formula	symmetry	functional	remark	highest phonon wavenumber at q = 0 (without LO–TO splitting) [cm-1]
Ca2SnO4 (calcium orthostannate)	Pnma, no. 62	r²SCAN+D3(BJ)	without LO-TO splitting	690